Computed values

| Compound | Theory | Length of the breaking Hf-H bond in the transition state [angstrom] | Rigid-slab imaginary frequency at the first-order saddle point, given as a positive number [cm-1] | Transition-state net Bader charge of the adsorbate [e] | ZPE correction to E_a,fwd [eV] |
|---|---|---|---|---|---|
| reaction HfH(Cp)* → Hf(Cp)* + H* on Hf/N-terminated HfN(100) | rev-vdW-DF2 | 3.40 | 365 | -0.22 | -0.03 |